[PBEsol] Ca3LuNP2 [Immm] (remark: doubtful: the gap is so narrow that the bands may be inverted): harmonic mean of the directional hole effective masses = 0.245 m_e
[MACE-MPA-0 (machine-learned potential)] NiPtO3 [No. 148]: atomic volume = 11.0 Å³ per atom
[CHGNet 0.3.0 (machine-learned potential)] Nb3Mo13 [No. 38], under biaxial strain of -2.4% in the (001) plane: atomic volume = 16.1 Å³ per atom
[PET-MAD-S 1.6 (machine-learned potential)] Cs4RbKAs2 [P-6m2] (remark: without LO-TO splitting): highest optical phonon frequency at Γ = 111 cm-1
[r2SCAN] Ca3RhO6 [No. 225] (remark: doubtful: two programs disagree under PBEsol): N(E) within ~0.2 eV of EF = 0.739 states/eV per atom
[PBEsol] Co6In5Al [Cmmm]: polycrystalline longitudinal sound velocity = 4.882 km s⁻¹, transverse acoustic velocity vT in polycrystalline form = 2.353 km s⁻¹, Debye temperature from elastic wave velocities = 326.4 K
[r2SCAN] CdCu8 [No. 139]: atomic volume = 12.4 Å³ per atom
[r2SCAN] SrCaCo4C4 [No. 97]: calculated band-gap energy = 0.00 eV
[HSE06] Y5Ti3N8 [R-3m], -1.6% uniaxial strain along [1-100]: calculated band-gap energy = 0.00 eV
[PBEsol] Y5As4Te [No. 71]: E_form = -1.58 eV atom⁻¹
[PET-OMat-S (machine-learned potential)] Sc4FeZn3 [P4/mmm]: frequency of the lowest Γ-point optical mode (negative values denote imaginary frequencies) = 69.41 cm-1
[PET-OMat-S (machine-learned potential)] Ti4NiAg [No. 123], under biaxial strain of -1% in the (110) plane: ΔE vs. the undeformed cell = 1.883 meV atom⁻¹, mean in-plane stress σ∥ (positive = tensile) = -1.897 GPa